Calculated properties

crystal & space group & system & method & remark & result \\
\hline
elementary step CH3CNC(CH)CH2* → CH2C(CH)N* + CH3C* over Al/Cu-terminated CuAl2(101) (θ phase) & - & - & optB88-vdW//rev-vdW-DF2 & the same calculation in rev-vdW-DF2 missed its lab check; the surface itself rearranges & reaction barrier measured from the adsorbed reactant 0.89 eV \\
Nb & Im-3m & Ag migration by the vacancy mechanism, on Nb's site, paired with a vacancy of Nb & RPBE on r2SCAN geometries & not checked against measurements & Em (3D) 0.77 eV; maximum saddle-point energy of the dopant-moving jumps, with the lowest dopant–vacancy pair as zero 0.77 eV; solute–vacancy binding energy (positive = attractive) 0.19 eV \\
BHCl2 adsorbed on the Rh(100) surface & - & - & rev-vdW-DF2 & this method missed its lab check on binding energies & harmonic-oscillator adsorption free energy at 10 Pa, 200 °C -0.76 eV; harmonic-oscillator adsorption free energy at 10 Pa, 300 °C -0.51 eV; harmonic-oscillator adsorption free energy at 10 Pa, 400 °C -0.26 eV \\
gas-phase dissociative ionization e⁻ + SbMe2Ph → SbMe2 + Ph⁺ + 2 e⁻ & - & - & CCSD(T)//ωB97X-D3(BJ) & not checked against measurements & thermodynamic threshold energy at 0 K 11.24 eV \\
cubic Y2O3 & Ia-3 & vanadium (V, which isn't a vacancy) on Y's site, charge +2, on the Y site with 6 O at 2.25 to 2.33 Å & r²SCAN & such values missed their lab check & initial-state O 1s core-level binding energy shift relative to the pristine crystal, averaged over 2 atoms at 1.8 Å from the defect center (lower value of 2 inequivalent site types at that distance) 1.93 eV; average initial-state O 1s core-level shift (CLS, binding-energy scale) from pristine bulk for 2 atoms in the shell 1.8 Å from the defect center, higher in value of the shell's 2 environments 2.17 eV; ΔEB(O 1s) relative to the perfect crystal (initial state, mean of 2 atoms 2.6 Å from the defect centre) 0.27 eV \\
zircon-type hafnium silicate & - & Ti dopant on a Hf site (Ti_Hf), net spin 1 μB at charge -1 and 2 μB at charge -2 & r2SCAN + one-dimensional multiphonon theory with HSE06 coupling & from an extrapolated curve; the repulsion is overstated; such values missed their lab check badly, and real capture can be far faster & direct nonradiative multiphonon electron capture cross section at T = 300 K, initial charge state -1 1.7e-20 cm² \\
clean, 2×1-reconstructed (001) face of silicon & - & band of the Si-H stretch of SiH bonded to B, two Si and Sn (one mode per cell) at the reacting site after the step BH3(g) → BH2* + H* (at the two atoms of one dimer (bare Si and bare Sn)), 2.4 nm² cell & rev-vdW-DF2 & not checked against measurements; the product may have lower forms & IR intensity per cell with the field normal to the surface 3.9 km/mol \\
gaseous Zr(OMe)4(NH3) & - & name: amminetetramethoxozirconium & binary-encounter-Bethe (BEB) theory on G0W0 levels//ωB97X-D3(BJ) & not checked against measurements & peak electron-impact TICS 28.6 Å²; electron energy at the peak of the ionisation cross section 80 eV \\
Cu (copper) & Fm-3m, No. 225 & cleavage fracture on a (111) plane decorated with S_Cu substitutional defects, 6.03 S per nm² or 1 per 3 primitive cells of the plane, neutral cell, cut between atomic planes 2.06 Å apart & r²SCAN & not checked against measurements & ideal work of separation to form two relaxed surfaces 1.557 J/m² \\
rhombohedral Bi2Se3 & R-3m & interstitial Ar & HSE & the carriers may be the host's own; a charge may not be stable; a lower state may be missing; a further charge may be stable; this method missed its lab check & lowest thermodynamically stable charge state 0.00 e \\
CaO (calcium oxide) & Fm-3m, No. 225 & brittle cleavage parallel to the (100) crystallographic plane, cut between atomic planes 2.40 Å apart, with Ca and O outermost on both sides & r2SCAN+rVV10 on r2SCAN geometries & not checked against measurements & ideal work of separation to form two surfaces relaxed with (1×1) periodicity 1.885 J/m²; rigid W_sep (both faces together, unrelaxed) 1.913 J/m²; maximum traction under rigid separation (estimated at the r2SCAN peak-traction opening) 13.7 GPa \\
the reaction Ti(CH3CH(CH3)O)4* → Ti(CH3CH(CH2)O)(CH3CH(CH3)O)3* + H* on Si/Ti-terminated C54-TiSi2(131) (axes a < b < c) & - & - & rev-vdW-DF2 & this method missed its lab check & reaction barrier measured from the adsorbed reactant 1.36 eV; transition-state energy relative to the gas-phase reactant -2.38 eV \\
bare θ-TaN(0001), ending in Ta & - & ordered monolayer of the carboxylic acid C7H6O2 (R-COOH → RCOO* + ½ H2, R = phenyl), 4.48 molecules per nm², 2 per cell & rev-vdW-DF2 & not checked against measurements; the uncoated surface has a lower, rebuilt form; a carboxylate has bent over, and binds through its carbon too; a packing with broken molecules is lower, so the layer may not last & grafting energy per molecule from the vapour onto the ungrafted surface (favourable when negative) -3.42 eV; ΔE_rxn per unit area (vs uncoated surface + gas, negative if exothermic) -15.3 eV/nm² \\
amorphous Ga-Zn-O with Ga:Zn = 1:1 & - & Ga atom (bonded to 5 O; 3.46 Å from the defect) at an O vacancy (charge 0; the missing O was bonded to 2 Ga and 1 Zn; nearest metals Ga at 1.2 Å, Ga at 1.7 Å, Zn at 2.7 Å, Ga at 3.1 Å and Zn at 3.3 Å) & r²SCAN & not checked against measurements; a learned potential made the glass; with the core hole its sign may differ & ΔEB(Ga 1s, initial state) with respect to the pristine-film Ga average -0.15 eV; initial-state Ga 1s core-level binding energy shift relative to the same atom in the defect-free structure -0.23 eV \\
c-Si (Fd-3m) at a substitutional Mn doping level of 7.7×10²⁰ cm⁻³ (atomic fraction 1.56%) & - & periodic array of neutral dopants, at the undoped r2SCAN lattice, site symmetry -43m, no spin-orbit coupling & HSE06 on r2SCAN geometries & not checked against measurements & mag. moment/dopant 3 μB; local magnetic moment of Mn 3.87 μB; spin magnetic moment on the atoms coordinating Mn -0.42 μB \\
reaction W(C6H6)2(g) + 15/2 O2(g) → W(s) + C6H6(g) + 6 CO2(g) + 3 H2O(g) & - & - & optB88-vdW//rev-vdW-DF2 & this method missed its lab check, putting depositions too far uphill & reaction energy (electronic) -33.43 eV; free energy change of the reaction at 200 °C, 1 bar of each gas -34.15 eV; free energy change of the reaction at 300 °C, 1 bar of each gas -34.36 eV; free energy change of the reaction at 400 °C, 1 bar of each gas -34.56 eV \\